* Se (P3121), Br substituting for Se, 1 in 27: r2SCAN+D3(BJ) (remark: doubtful: it includes the strain energy of another functional's geometry) substitution energy E_sub 0.65 eV
* ScInN2 (P4/mmm), Si substituting for In, 1 in 8: DFT (PBEsol) substitution energy E_sub -1.14 eV
* face-centered cubic Pt, palladium at a substitutional site (Pd_Pt), 1/27 substitution: DFT (LDA) (remark: doubtful: it includes the strain energy of another functional's geometry) substitution energy E_sub -0.10 eV
* TaLaN₂O (Fmmm, #69), silicon substitutional on nitrogen (Si_N) (6-fold site), 1/12 substitution: DFT (PBEsol) substitution energy E_sub 5.86 eV
* ZrSi₂ (Fddd, #70), nickel substitutional on silicon (Ni_Si), 1/24 substitution: DFT (PBE) substitution energy E_sub 1.35 eV
* InAs (P3m1, #156), tellurium substitutional on arsenic (Te_As), 1/18 substitution: DFT (PBEsol) (remark: doubtful) substitution energy E_sub 0.17 eV
* Ge3Si3N8 (P-6), O substituting for N (next to 3 Si), 1 in 16: DFT (PBEsol) substitution energy E_sub 0.49 eV
* TiZrHf₂O₈ (I4̄, #82), copper substitutional on titanium (Cu_Ti), 1/4 substitution: RPBE (remark: doubtful: it includes the strain energy of another functional's geometry) substitution energy E_sub 10.41 eV
* ScB3O6 (C2), Pb substituting for Sc, 1 in 4: DFT (r2SCAN) substitution energy E_sub 7.62 eV
* Ge₃C (P3m1, #156), bismuth substitutional on germanium (Bi_Ge) (site 6 of 6), 1/24 substitution: PBE+D3(BJ) substitution energy E_sub 1.84 eV
* ordered GaSe₀.₅S₀.₅ (P3m1, #156), bromine substitutional on selenium (Br_Se) (site 2 of 2), 1/8 substitution: PBE+D3(BJ) substitution energy E_sub 0.81 eV
* Zn₂MgO₃ (P2₁, #4), antimony substitutional on magnesium (Sb_Mg), 1/4 substitution: SevenNet-l3i5 (machine-learned potential) substitution energy E_sub 4.92 eV
* alpha-Si3N4 (P31c), Bi substituting for Si (site 2 of 2), 1 in 12: DFT (PBEsol) substitution energy E_sub 7.83 eV
* Al₃PAs₂ (Imm2, #44), tellurium substitutional on arsenic (Te_As), 1/10 substitution: r2SCAN+SOC (remark: doubtful: it includes the strain energy of another functional's geometry) substitution energy E_sub 1.46 eV
* CuPt-type In₀.₅Al₀.₅P, germanium substitutional on phosphorus (Ge_P) (next to 3 Al and 1 In), 1/14 substitution: DFT (PBE) (remark: doubtful: it includes the strain energy of another functional's geometry) substitution energy E_sub 1.92 eV
* CuS₂ (Pa3̄, #205), selenium substitutional on sulfur (Se_S), 1/16 substitution: DFT (PBEsol) substitution energy E_sub 0.24 eV
* Ge7Si (R3m), Al substituting for Ge (site 3 of 7), 1 in 28: DFT (r2SCAN) (remark: doubtful) substitution energy E_sub 0.29 eV
* HgZnS2 (P3m1), Ag substituting for Hg (site 1 of 2), 1 in 8: MACE-MPA-0+D3(BJ) (machine-learned potential) substitution energy E_sub 0.51 eV
* AlIn₅P₄As₂ (Cm, #8), tin substitutional on indium (Sn_In) (site 5 of 5), 1/15 substitution: SevenNet-0 (machine-learned potential) substitution energy E_sub 0.35 eV
* Ti₂ZrN₃ (C2/m, #12), molybdenum substitutional on zirconium (Mo_Zr), 1/5 substitution: vdW-DF-cx (remark: doubtful: it includes the strain energy of another functional's geometry) substitution energy E_sub 2.70 eV
* Zn₃Hg₃Se₃Te₂S (P31m, #157), gallium substitutional on zinc (Ga_Zn), 1/9 substitution: DFT (r2SCAN) (remark: doubtful) substitution energy E_sub 1.04 eV
* TaMoN (P4/nmm), O substituting for N, 1 in 8: DFT (PBE) substitution energy E_sub -0.73 eV
* LaYO3 (P-3m1), Cl substituting for O (next to 4 Y), 1 in 18: DFT (LDA) substitution energy E_sub 4.95 eV
* Al₅GaN₃P₃ (Cm, #8), germanium substitutional on aluminum (Ge_Al) (site 1 of 5), 1/15 substitution: DFT (LDA) (remark: doubtful: it includes the strain energy of another functional's geometry) substitution energy E_sub 3.16 eV